At the HSE06 on r2SCAN+rVV10 geometries level, a 6L MoS₂ stack with AbA BcB CaC BcB AbA BcB stacking (stacking notation starts at the bottom, capitals mark anions) (remark: not checked against measurements) shows a layer 6 contribution to the VBM (layers counted from the bottom) of 1 %, an EC(K) − E_vac,top of -4.268 eV, a layer 1 contribution to the CBM (layers counted from the bottom) of 0.00 %, a layer 2 contribution to the CBM (layers counted from the bottom) of 0.00 %, a layer 3 contribution to the CBM (layers counted from the bottom) of 0.00 % and a layer 4 contribution to the CBM (layers counted from the bottom) of 0.00 %.